[rev-vdW-DF2] dissociation of adsorbed CH3CHO into adsorbed CH3CO and H on Mo(110) (remark: this method missed its lab check): activation energy (Ea) relative to the adsorbed reactant state = 0.30 eV, ETS − E(gas-phase reactant) = -1.83 eV
[rev-vdW-DF2] the reaction Si2H6* → SiH3SiH2* + H* on Si-terminated PtSi(011) (axes b < a < c) (remark: this method missed its lab check): activation energy (Ea) relative to the adsorbed reactant state = 0.25 eV, ETS − E(gas-phase reactant) = -0.10 eV
[rev-vdW-DF2] surface reaction cyclo[CH(O)CH2CH2CHCHCH2CH2CH](ads) → cyclo[CCH2CH2CH(O)CHCH2CH2CH](ads) + H(ads) on Ru(0001) (remark: this method missed its lab check): activation energy (Ea) relative to the adsorbed reactant state = 0.14 eV
[RPBE//rev-vdW-DF2] dissociation of adsorbed CH3CH2CH2 into adsorbed CH3CH2CH and H on Ir(211): activation energy (Ea) relative to the adsorbed reactant state = 0.12 eV